Calculated properties

compound & space group & case & method & remark & result & experiment \\
\hline
H-type La$_{2}$Si$_{2}$O$_{7}$ & - & - & AM05 & - & calculated band gap E$_{g}$ 4.73 eV & - \\
Rh$_{7}$Si (rhodium silicide) & Fm$\bar{3}$m & - & r2SCAN & - & V/N 13.5 Å³ per atom & - \\
SnS$_{2}$ (tin sulfide) & R$\bar{3}$m & biaxially strained by +1.5% in the (10$\bar{1}$0) plane & HSE06+D3(BJ) & - & calculated band gap E$_{g}$ 2.18 eV & unstrained SnS2 (CdI2 type, berndtite, P-3m1): band gap = 2.2 eV \\
Ca8Ni3Pt & Pm & - & HSE06 & - & near-Fermi-level density of states (DOS, window half-width ≈ 0.4 eV) 0.476 states/eV per atom & - \\
RbCrI$_{3}$ (rubidium chromium iodide) & C2/m & spin-polarized, FM & PBEsol & - & magnetic moment per atom 0.80 μB/atom & - \\
ordered GaSc$_{0.5}$Al$_{1.5}$N$_{2}$P & Cm & biaxially strained by +1% in the (001) plane & MACE-MPA-0 (machine-learned potential) & - & strain energy 1.497 meV per atom; average in-plane stress (tensile positive) 1.601 GPa & - \\
Cl1 I5 K2 Na4 & C2/m & in the unit cell of Na$_{4}$Ag$_{2}$I$_{5}$Cl & AM05 & - & directional harmonic mean hole mass ⟨1/m$_{h}$*⟩⁻¹ 0.807 m0 & - \\
C3 O1 Zr4 & R$\bar{3}$m & - & r2SCAN & - & calculated band gap E$_{g}$ 0.00 eV & - \\
B1 ZnTe & - & - & r2SCAN & - & near-Fermi-level density of states (DOS, window half-width ≈ 0.2 eV) 0.470 states/eV per atom; mean carrier speed at the Fermi energy 6.049 10⁵ m/s & - \\
36H-SiC & P3m1 & biaxially strained by -0.5% in the (0001) plane & PBEsol & - & strain energy 0.973 meV per atom; average in-plane stress (tensile positive) -3.045 GPa & - \\
Ru$_{2}$CoSi (ruthenium cobalt silicide) & F$\bar{4}$3m & in the unit cell of Fe$_{2}$CoSi & r2SCAN & - & near-Fermi-level density of states (DOS, window half-width ≈ 0.2 eV) 0.806 states/eV per atom; mean carrier speed at the Fermi energy 3.236 10⁵ m/s; spin polarization around the Fermi energy 24.73 %; G$_{H}$ 71.49 GPa; Young's modulus E in the Hill approximation 204.2 GPa; c$_{11}$ 492.2 GPa & - \\
BaZnO$_{2}$ (barium zinc oxide) & P3$_{1}$21 & - & HSE06 & - & cell parameter a 5.894 Å; lattice constant c 6.734 Å; density ρ 5.771 g/cc; nearest-neighbor distance averaged over all atoms 2.113 Å; shortest Zn nearest-neighbour distance 1.935 Å; distance from zinc to the furthest atom in its first coordination sphere 2.031 Å & a = 5.886 Å (hexagonal, distorted low-quartz type) \\
Ruddlesden-Popper Ba$_{2}$ZrO$_{4}$ & - & sheared by +1.5% between the [001] and [100] axes & DD-RSH-CAM & - & calculated band gap E$_{g}$ 5.84 eV & - \\
intermetallic LaMn$_{2}$ & Fd$\bar{3}$m & - & vdW-DF & not the ground state & formation energy per atom 0.27 eV/atom & - \\
intermetallic MnPd & P4/mmm & biaxially strained by +3% in the (001) plane & EV93 & not the ground state & near-Fermi-level density of states (DOS, window half-width ≈ 0.2 eV) 0.472 states/eV per atom; mean carrier speed at the Fermi energy 5.963 10⁵ m/s; spin polarization around the Fermi energy -41.06 %; largest atomic spin magnetic moment 3.966 μB & unstrained MnPd (CuAuI type, P4/mmm): ordered moment = 4.4 μB (for Mn, 298 K, neutron diffraction) \\
ZnHfN$_{2}$ (zinc hafnium nitride) & P3m1 & - & HSE06 & - & formation energy per atom -1.06 eV/atom & - \\
MnAu$_{5}$Sb (manganese gold antimonide) & P4/mmm & - & MACE-MPA-0 (machine-learned potential) & without LO-TO splitting & top zone-centre optical mode 148 1/cm & - \\
intermetallic Ca$_{2}$HfNb$_{3}$Ir$_{4}$ & C222 & at 4 GPa & r2SCAN & - & calculated band gap E$_{g}$ 0.00 eV & - \\
K2 Mg1 Se4 Si1 & I$\bar{4}$2m & - & HSE06 & - & calculated smallest valence-to-conduction band gap at the same k-point 2.619 eV; directional harmonic mean hole mass ⟨1/m$_{h}$*⟩⁻¹ 1.231 m0 & - \\
ordered Ba$_{0.5}$Sr$_{0.5}$LiP & P$\bar{3}$m1 & - & r2SCAN & - & average electron effective mass 0.51 m0 & - \\
intermetallic CoCu$_{3}$Al$_{6}$ & P3m1 & uniaxial [1$\bar{1}$00] strain of -0.5% & r2SCAN & - & mean transverse strain ε$_{trans}$ 0.109 % & - \\
C$_{4}$H$_{8}$N$_{2}$S$_{2}$ & C2/c & at 4 GPa & HSE06+D3 & - & average electron effective mass 1.65 m0 & - \\
ordered In$_{0.2}$Ga$_{0.8}$P$_{0.2}$As$_{0.8}$ & R3m & - & PBEsol+D3(BJ) & doubtful: the gap is so narrow that the bands may be crossed or inverted & calculated smallest valence-to-conduction band gap at the same k-point 0.144 eV & - \\
Hf2 S5 Se1 Ti1 & Cm & - & rev-vdW-DF2 & - & formation energy per atom -1.58 eV/atom & - \\